Calculated properties

h-TiAl₂ (biaxial ε∥ = -3%, (100) plane) was studied in HSE03, where its calculated band gap equals 0.00 eV.

trigonal Na₂HfAs₂ (space group P3̄m1, #164) was studied in PBEsol+SOC, where its calculated band gap equals 0.00 eV.

Within N12, rhombohedral Li₂MgZnH₆ (space group R3, #146) is found to have a calculated band gap of 2.59 eV.

tetragonal Ge₂CSi₅ (space group I4̄, #82) was studied in DFT-r2SCAN, where its calculated band gap equals 0.47 eV.